When La2VAsO8 [I-4m2] is calculated with PET-OMAD-S (machine-learned potential), the transverse sound velocity v_t of the polycrystalline aggregate is 2.518 km s⁻¹ and the Debye temperature (elastic) is 334.2 K. We ran optPBE-vdW on Sb2S2Se [R-3m] (at 3 GPa) and found that its lowest optical-branch frequency at the BZ center (negative for an imaginary mode) is 59.23 cm-1. We ran r2SCAN on half-Heusler ScPtSb [F-43m] and found that its effective mass of electrons is 1.12 m_0. We ran rSCAN on BiAgSrBa [F4̄3m] (at 6 GPa) (remark: doubtful: the gap is so narrow that the bands may be crossed or inverted) and found that its calculated band-gap energy is 0.04 eV.